Simulation summary

formula  space group  case  theory  remark  result  measured
NbTa2Sb  P42/mmc  -  SOGGA11  -  mean atomic volume 19 Å3/atom  -
Au3Na2KSbP  R3m  -  r²SCAN  -  mean atomic volume 25 Å3/atom  -
CaBaOS  P63mc  -  mTASK  doubtful  harmonic average of the effective mass of holes over crystal directions 4.283 m_0  -
CuBC4N4  P-43m  under biaxial strain of -0.8% in the (001) plane  PET-MAD-S 1.6 (machine-learned potential)  -  energy difference ΔE with respect to the unstrained lattice 0.047 meV per atom; mean in-plane normal stress in the tension-positive convention -0.074 GPa  -
Al3W2  P4/m  -  r²SCAN  -  mean density of states in a window of roughly ±0.2 eV centred on E_F 0.576 states/eV per atom  -
B2Al2NP3  C2  -  LDA  -  mean atomic volume 13 Å3/atom  -
Rb2LiOCl  P4/mmm  -  MS0  -  harmonic average of the effective mass of holes over crystal directions 1.725 m_0  -
La6As2SbBi3  C2/m  under 3 GPa pressure  PET-MAD-S 1.6 (machine-learned potential)  -  mean atomic volume 32 Å3/atom  -
ordered Zr1.5Ti0.5N  Amm2  -  vdW-DF  -  mean density of states in a window of roughly ±0.4 eV centred on E_F 0.577 states/eV per atom; ΔE_mix vs. Pnnm Zr2N and Pnnm Ti2N 29.04 meV per atom  -
Zr2PtAl3  Cmmm  -  PET-OMat-S (machine-learned potential)  without LO-TO splitting  highest phonon wavenumber at q = 0 (without LO–TO splitting) 312 1/cm  -
Fe2InCu3S6  C2  -  GGA-PBEsol  not the ground state  density 4.629 g/cm3; average nearest-neighbour interatomic distance 2.250 angstrom; unit cell dimension a 11.77 angstrom; length of lattice vector b 5.263 angstrom; lattice parameter c 7.441 angstrom; conventional unit-cell parameter β 108.4 °  -
RhGe2  I4/mcm  -  HISS  -  theoretical band-gap energy 0.0 eV  -
ordered CuIn0.5Al0.5S2  I-4  -  HISS  -  theoretical band-gap energy 2.8 eV  -
Cu2PtNiSr4P4  Imm2  under biaxial strain of -1% in the (001) plane  MACE-MPA-0 (machine-learned potential)  -  lowest zone-centre optic mode frequency (negative when imaginary) 68.62 1/cm  -
ZrSi5N8  R-3m  -  GGA-PBEsol  -  lowest zone-centre optic mode frequency (negative when imaginary) 94.35 1/cm; average high-frequency dielectric constant 6.544; orientation-averaged phonon thermal conductivity at 300 K 6.929 W/(m K); lattice thermal conductivity perpendicular to the c axis at 300 K 6.161 W/(m K); c-axis lattice thermal conductivity at 300 K 8.463 W/(m K); average lattice thermal conductivity of the isotopically pure crystal at 300 K 7.002 W/(m K)  -
In4N3P  I-42m  -  r²SCAN  -  density 6.213 g/cm3; average nearest-neighbour interatomic distance 2.221 angstrom; unit cell dimension a 5.253 angstrom; lattice parameter c 10.31 angstrom; average nearest-neighbor distance at the 4-coordinate In site 2.268 angstrom  -
Cu2ZnCoMg2  C2/m  -  WC  -  mean density of states in a window of roughly ±0.4 eV centred on E_F 0.598 states/eV per atom  -
RbTaOIBr3  P1  -  r²SCAN+D3(BJ)  -  formation energy per atom -1.8 eV atom⁻¹  -
ordered BiSBr0.5I0.25Cl0.25  Fmm2  -  SevenNet-l3i5+D3(BJ) (machine-learned potential)  doubtful: it relaxed to a cell whose proportions differ from the given one's by over 8%  frequency of the highest optical mode at Γ in the computed cell 268.1 1/cm; ΔE_mix vs. Pmm2 Bi2S2BrI and Pmm2 Bi2S2BrCl 6.315 meV per atom  -
BaGeAs2O8  C2/m  -  QSGW  -  theoretical minimum vertical band gap 7.340 eV  -
HfSi5C4Ge2  P3m1  -  PET-MAD-S 1.6 (machine-learned potential)  without LO-TO splitting  highest phonon wavenumber at q = 0 (without LO–TO splitting) 849 1/cm  -
LuCaTeSe  R3m  -  GGA-PBEsol  -  formation energy per atom -1.6 eV atom⁻¹  -
NbRu  Cmmm  -  TM  -  theoretical band-gap energy 0.0 eV  -
Rh2O3(II)-type Ga2O3  -  biaxially strained by +2% in the (100) plane, cell otherwise fixed  r²SCAN  -  static ε_r 18  unstrained Ga2O3 (β, monoclinic, C2/m): static permittivity = 10